Simulation summary

Y3Cu4Si4 [Immm], relaxed using the r2SCAN functional, a the shortest axis and c the longest
functional: PBEsol + Boltzmann transport with a constant mean free path
remark: the same calculation in r2SCAN missed its lab check; so anisotropic that a polycrystal's value can lie far from the mean
weak-field ordinary Hall coefficient at 295 K with the magnetic field along the a axis: 7.20 ×10⁻¹⁰ m³/C
ordinary Hall coefficient R0 at 295 K in a weak field parallel to b (negative for electron-like carriers): 4.35 ×10⁻¹⁰ m³/C
normal Hall coefficient at 295 K in a weak magnetic field parallel to c (negative for n-type conduction): 12.0 ×10⁻¹⁰ m³/C
directional mean of the ordinary Hall coefficient for ωcτ ≪ 1 at 295 K (RH < 0 for electrons): 7.84 ×10⁻¹⁰ m³/C

C [Fd-3m], Ni on C's site, in its lowest form at each charge
functional: DD-r²SCAN
relaxation volume of the defect with charge +1, electron chemical potential at the VBM: 7.6 Å^3
relaxation volume in charge state +1 with the Fermi level at the conduction band minimum: 8.5 Å^3
minimum dE_f/dε over defect orientations for biaxial tensile strain in the (001) plane, q = +1, EF at the VBM: -460 meV/%
maximum dE_f/dε over defect orientations for biaxial tensile strain in the (001) plane, q = +1, EF at the VBM: -367 meV/%
strain derivative of the defect formation energy for uniaxial stress along [110] (tensile strain positive), charge state +1, EF at the VBM, minimum over defect orientations: -307 meV/%
upper limit over orientations of the formation energy vs. tensile strain slope, uniaxial stress along [110], charge +1, Fermi energy at the valence band edge: -149 meV/%

melt-quenched amorphous InGaZnO4 (quench rate 270 K/ps), O atom (bonded to 2 In and 2 Zn; 3.71 Å from the defect) at interstitial H (charge -1; as a hydroxyl; nearest metals Ga at 2.4 Å, In at 2.5 Å, Zn at 2.6 Å, In at 2.7 Å and Zn at 2.7 Å)
functional: r²SCAN
remark: such values missed their lab check; a learned potential made the glass; it may ionize in a larger cell; metals trap two of the electrons, and in HSE06 such forms are almost never as stable as charge +1; includes a lasting rearrangement of the glass
¹⁷O quadrupole coupling C_Q (eQV_zz/h): -2.99 MHz
EFG tensor asymmetry: 0.85

pair of neutral Br and Tc atoms in vacuum, most stable electronic state found, E = 0 for the dissociated atoms
functional: scalar-relativistic Hartree-Fock
remark: not checked against measurements
pair potential V(r) at r = 0.3 Å: 9389.8 eV
pair potential V(r) at r = 0.35 Å: 6259.0 eV
pair potential V(r) at r = 0.4 Å: 4384.7 eV
pair potential V(r) at r = 0.45 Å: 3191.2 eV
pair potential V(r) at r = 0.5 Å: 2276.2 eV
pair potential V(r) at r = 0.6 Å: 1224.8 eV

reaction Ni(tmeda)Cl2* → Ni(CH3N(CH2)CH2CH2N(CH3)CH3)Cl2* + H* on Ni/Si-terminated NiSi(111) precovered with 2.6 Si per nm², 1.54 nm² cell, tmeda: tetramethylethylenediamine
functional: rev-vdW-DF2
remark: this method missed its lab check on clean surfaces' barriers; it binds differently on the clean surface
ΔΔE_TS (covered − clean, each vs. gas phase): 0.64 eV

fluorinated (111) surface of bixbyite In2O3 with 3.4 bridging F atoms per nm², following adsorption of 1.1 HF per nm², lateral cell area of 1.78 nm²
functional: r²SCAN+rVV10
remark: a rebuilt layer, which a real surface needn't reach
mean Bader charge of added F bonded to 1 In: -0.75 e
average F-In distance for added F with 1 bonded In neighbors: 2.024 Å

zinc-blende BN, Sc_{B} center, most favourable atomic arrangement for each defect charge
functional: r²SCAN
remark: not checked against measurements
defect relaxation volume for q = 0: 13.6 Å^3
slope of the defect formation energy versus biaxial strain in the (001) plane (tensile positive) for charge state 0: -523 meV/%
formation energy change per unit tensile strain under [110] uniaxial stress, defect charge 0: -263 meV/%

non-crystalline Al2O3 with 7.2 surface OH groups per square nanometer, trimethylgallium adsorbed on a full inhibitor layer of aniline (bound by aniline + OH* → C6H6N* + H2O; 4.5 per nm²), less one molecule per cell,, lateral cell area: 1.11 nm²
functional: r²SCAN+rVV10
remark: one patch of a glass that a learned potential made; the slab has a lower form
d(C_ads–Al_surf), shortest: 2.94 Å
height of the precursor Ga atom above the topmost heavy atom of the undisturbed layer: -0.5 Å
net Bader charge of the adsorbed molecule: -0.04 e

MoOCl4 over W(110) half covered by a (2×1) O adlayer in threefold hollows, coverage 0.88 per nm², reacted: split into MoOCl3 (on O and W) and Cl (on W), 1 Mo-Cl bond opened
functional: r²SCAN+rVV10
remark: not checked against measurements; other products may be lower
ΔE_ads, reactive, from the gas phase (exothermic < 0): -3.72 eV

diamond cubic Si [Fd-3m], interstitial C, charge +1, C2v symmetry, local vibrational mode: the 2nd highest of 2
functional: r²SCAN
harmonic isotopic shift Δν relative to ¹²C on ¹³C labeling of the defect's C atom: -27.2 cm^-1

clean GaAs(001)-c(4×4)β, reaction 2 As (top layer) → As2(g) + a dimer vacancy (desorption of a group V dimer) at the two atoms of one dimer (bare As and bare As), the dimer is the middle one of its block, 1.28 nm² cell
functional: r²SCAN+rVV10
remark: for the first to leave a perfect terrace
zero-point energy correction to the reaction energy to the separated products: -0.05 eV

the aqueous cleavage of the Si-H bond of SiH3-H by F⁻, 3 further explicit waters, etchant at 1 mol/L, associative path
functional: PBE0-D3(BJ)/SMD//B3LYP-D4
remark: this method missed its lab check; the change with temperature is unreliable
log10 of the reaction rate per bond in 1/s from the Eyring equation at 80 °C with 1 M etchant: -3.2

vacuum-separated Hf0.5Zr0.5O2 (111) slab containing 5 cation layers and constructed from the monoclinic structure (space group P21/c), layered Hf/Zr ordering, 4 adsorbed HF per face, 49 Å² surface cell
functional: r²SCAN+rVV10
remark: not checked against measurements; sensitive to the arrangement of H
⟨M–O⟩ bond length of 4-coordinated O at the lower-vacuum-level termination: 2.19 Å
average Bader charge of 4-fold cation-coordinated oxygen at the lower-vacuum-level surface: -1.35 e
average bond length of OH bonded to 2 cations on the surface with the lower vacuum level: 2.13 Å
average Bader charge of OH bonded to 2 cations on the surface with the lower vacuum level: -0.64 e
average bond length of OH bonded to 3 cations on the surface with the lower vacuum level: 2.25 Å
average Bader charge of OH bonded to 3 cations on the surface with the lower vacuum level: -0.68 e

clean (2×2)-reconstructed AlN(000-1) with aluminum adatoms, reaction GaCH3(g) → GaCH3* (adsorption of a growth species), 1.00 nm² slab cell
functional: ωB97M-V//r²SCAN+rVV10
remark: not checked against measurements
adsorbate binding energy Eb (negative if bound): -2.39 eV

gas-phase reaction Si(NH2)3(NMe2) → Si(NH2)3 + NMe2
functional: a collision-limit estimate on ωB97M(2)//PBE0-D3(BJ)
remark: not checked against measurements
log10 of the upper-bound first-order rate constant (s⁻¹) in the high-pressure limit at 200 °C: -26.2
log10 of the upper-bound first-order rate constant (s⁻¹) in the high-pressure limit at 300 °C: -18.1
log10 of the upper-bound first-order rate constant (s⁻¹) in the high-pressure limit at 400 °C: -12.4

gaseous tris(methylcyclopentadienyl)yttrium (Y(MeCp)3), Y atom (bonded to 15 C), gas phase, single molecule
functional: PBEsol ΔSCF on r²SCAN+rVV10 geometries
remark: its lab check passed, but lacked some of these elements; less sure for a transition metal in a compound
core-level Y 3d5/2 binding-energy shift (relative to Y bonded to 15 C in gaseous YCp3): -0.31 eV

a-SiOₓ (x = 1.5, Si44O66 model), reaction Si-O + HF → Si-F + H-O of one molecule with one Si-O bond, for a single 1.66 Å bond selected for its low transition-state energy, attacked Si coordinated by 3 O and 1 Si, leaving O by 2 Si, Si–O–Si angle 121°
functional: rev-vdW-DF2 on r²SCAN+rVV10 geometries
remark: barely checked against measurements; the glass is a bond-switching model; probably about 0.2 eV too low, to judge by coupled cluster on molecules; the highest of 2 saddles
saddle-point energy (isolated molecule + pristine glass taken as zero): 0.27 eV
energy barrier relative to the most stable pre-reaction complex at the bond: 0.71 eV

bare Mo(110) surface, reaction Hf(NMe2)4 → C8H23HfN4* + H* (by C-H scission; Hf(NMe2)4 = tetrakis(dimethylamido)hafnium) at a full inhibitor layer of 3-hexyne (bound by hexyne → C6H9* + ½ H2; 3.3 per nm²), lateral cell area: 1.54 nm²
functional: rev-vdW-DF2//r²SCAN+rVV10
remark: not checked against measurements; a product has no bond to the surface, and might desorb
reaction energy to the adsorbed products, relative to the separated reactants: 0.27 eV

WO3 [P21/c], C_{W} center, Δμi = 0 for all elements, relative to the elemental phases
functional: HSE06
remark: a hybrid suits this metal reservoir poorly; not checked against measurements
midgap formation energy: 6.95 eV
most stable charge state with the Fermi level at midgap: 2 e
energy of formation for net charge +2 with the electron chemical potential at the VBM: 3.84 eV
energy of formation for net charge -2 with the electron chemical potential at the VBM: 11.03 eV

pair of neutral Lu and Au atoms in vacuum, spin-polarized (unrestricted), lowest state found
functional: scalar-relativistic Hartree-Fock
remark: unlike r2SCAN's
Nα − Nβ at R = 0.45 Å: 0.00
Nα − Nβ at R = 0.6 Å: 2
Nα − Nβ at R = 0.7 Å: 4
Nα − Nβ at R = 1.6 Å: 2

amorphous InZnO_x (In/Zn = 1/2), In atom (bonded to 5 O; to 6 O without the defect; 3.19 Å from the defect) at an O vacancy (charge +2; the missing O was bonded to 3 In and 1 Zn; nearest metals In at 2.3 Å, Zn at 2.5 Å, In at 2.7 Å, In at 3.2 Å and In at 3.3 Å)
functional: LAK on r²SCAN geometries
remark: such values missed their lab check, which had only other elements; a learned potential made the glass
C_Q(¹¹⁵In): 227 MHz

freestanding (101)-oriented tetragonal Hf0.5Zr0.5O2 (P42/nmc) thin film with a thickness of 6 cation layers, indexed on a 3.6 × 3.6 × 5.2 Å cell, Hf and Zr in alternate planes, bare, doped with 1 Si for Hf per 45 Å² cell, dopants in the second cation layer
functional: r²SCAN+rVV10
remark: not checked against measurements; the k-mesh can miss a band edge
ionization energy of the surface near the dopants: 7.30 eV
ionization energy (IE) on the side opposite the dopants: 7.15 eV
electron affinity χ on the dopant side: 2.97 eV
electron affinity χ on the far side of the film: 2.82 eV
calculated bandgap energy (counting any surface states): 4.33 eV

interstitial Cl in amorphous Ga-Zn oxide (Ga:Zn = 1:5), at a site where it rests at charge -1 as a chloride ion, with Cl bonded to Zn at 2.33 Å, Zn at 2.59 Å, Fermi level at the conduction band minimum, against ½Cl2
functional: DD-PBE0
remark: a learned potential made the glass; not checked against measurements; one site in one model
E^f (q = -1): -2.08 eV

β-Si3N4, Se_{N} center, N site surrounded by 3 Si atoms averaging 1.74 Å away, m_tot(q = +1) = 0 μB, m_tot(q = 0) = 1 μB, q = 0 not in its ground-state configuration
functional: DD-r²SCAN
remark: one charge is never the lowest (negative U); such values missed their lab check
vertical optical ionization energy, electron to the conduction band, initial charge state 0: 3.69 eV
classical (Franck-Condon) emission energy for radiative hole capture at charge 0: 3.26 eV